Calculated properties

Task: estimate the r2SCAN+U result for Bi2NiTcO6 (bismuth nickel technetium oxide) [P21/c].
Answer: magnetic polarization J 0.095 T

Q: What does r2SCAN+U give for NaLiWF6 (sodium lithium tungsten fluoride) [C2/c]?
A: The magnetic polarization J is 0.20 T.

Task: estimate the r2SCAN+U result for Ba2CuZnFe2F14 [C2/c].
Answer: magnetic polarization J 0.40 T

Task: estimate the r²SCAN result for the Ba-Sr-La compound BaSrLa2 [P4mm].
Answer: magnetic polarization J 0.006 T and spin polarization at the Fermi level 17 %

Q: What does r2SCAN+rVV10 give for C6H6Br2Cl2CuN4 [P21/c]?
A: The magnetic polarization J is 0.043 T.

Task: estimate the r2SCAN+U result for Ca2V3O8 (calcium vanadium oxide) [C2/m].
Answer: magnetic polarization J 0.22 T

Task: estimate the r²SCAN result for Y12Fe6Sb (yttrium iron antimonide) [Im-3].
Answer: magnetic polarization J 0.22 T and spin polarization at the Fermi level -16 %

Task: estimate the r2SCAN+rVV10 result for Pu2Br2Cl3 [C2/m].
Answer: magnetic polarization J 0.72 T

Task: estimate the r2SCAN+U result for Na6TiCl8 (sodium titanium chloride) [R-3m].
Answer: magnetic polarization J 0.067 T

Q: What does r2SCAN+rVV10 give for Cs2Hg2UCl6 (cesium mercury uranium chloride) [C2/m]?
A: The magnetic polarization J is 0.062 T.

Task: estimate the r²SCAN result for the La-Ir-Pd compound La8Ir4Pd [C2/m].
Answer: magnetic polarization J 0.022 T and spin polarization at the Fermi level 6 %

Task: estimate the r2SCAN+rVV10 result for La8NTe3S3 [R-3m].
Answer: magnetic polarization J 0.022 T and spin polarization at the Fermi level -54 %

Task: estimate the r²SCAN result for the Ru-Pt compound RuPt8 [I4/mmm].
Answer: magnetic polarization J 0.47 T and spin polarization at the Fermi level 1 %

Q: What does r2SCAN+rVV10 give for Eu2I3Br [P3m1]?
A: The magnetic polarization J is 0.66 T.

Task: estimate the r²SCAN result for Ba4GdPd3O12 (barium gadolinium palladium oxide) [C2/m].
Answer: magnetic polarization J 0.23 T and spin polarization at the Fermi level 89 %

Q: What does r²SCAN give for the Ni-Cu compound Ni3Cu [I4/mmm]?
A: The magnetic polarization J is 0.48 T and the spin polarization at the Fermi level is -69 %.

Task: estimate the r2SCAN+U result for AgMn3C4O12 [R32].
Answer: magnetic polarization J 0.76 T and spin polarization at the Fermi level 100 %

Task: estimate the r²SCAN result for the Fe-Pd compound Fe2Pd3 [Cmcm].
Answer: magnetic polarization J 1.24 T and spin polarization at the Fermi level -49 %

Task: estimate the r²SCAN result for Ca6Ga2Al [Immm].
Answer: magnetic polarization J 0.016 T and spin polarization at the Fermi level 28 %

Q: What does r2SCAN+U give for InPuCl4 (indium plutonium chloride) [C2/c]?
A: The magnetic polarization J is 0.30 T.

Q: What does r²SCAN give for FeGaGe (iron gallium germanide) [Fddd]?
A: The magnetic polarization J is 0.52 T and the spin polarization at the Fermi level is -18 %.

Task: estimate the r²SCAN result for Ti2MoMn3 [P4/mmm].
Answer: magnetic polarization J 0.11 T and spin polarization at the Fermi level -28 %

Task: estimate the r2SCAN+rVV10 result for LiAgNpBr6 [P-31c].
Answer: magnetic polarization J 0.14 T

Task: estimate the r2SCAN+rVV10 result for La7PdCl12 [P-1].
Answer: magnetic polarization J 0.059 T

Q: What does r²SCAN give for the Cr-Rh compound Cr3Rh4 [C2/m]?
A: The magnetic polarization J is 0.25 T and the spin polarization at the Fermi level is 18 %.

Task: estimate the r2SCAN+rVV10 result for LiTlPaCl6 (lithium thallium protactinium chloride) [P-31c].
Answer: magnetic polarization J 0.043 T

Task: estimate the r²SCAN result for the Fe-Ni compound Fe2Ni [C2/m].
Answer: magnetic polarization J 2.16 T and spin polarization at the Fermi level -55 %

Task: estimate the r²SCAN result for the Fe-Ga-Al compound Fe5Ga2Al [I4/mmm].
Answer: magnetic polarization J 1.41 T and spin polarization at the Fermi level -39 %

Task: estimate the r²SCAN result for V2CoSi (vanadium cobalt silicide) [Ama2].
Answer: magnetic polarization J 0.22 T and spin polarization at the Fermi level 2 %

Q: What does r²SCAN give for the Nb-Fe-Co-Ir compound NbFeCoIr [Pmmm]?
A: The magnetic polarization J is 0.60 T and the spin polarization at the Fermi level is -75 %.

Task: estimate the r2SCAN+U result for Cs2CdFe3F12 (cesium cadmium iron fluoride) [C2/m].
Answer: magnetic polarization J 0.16 T

Task: estimate the r2SCAN+rVV10 result for NaTl3U2Te6 [C2/m].
Answer: magnetic polarization J 0.11 T and spin polarization at the Fermi level 99 %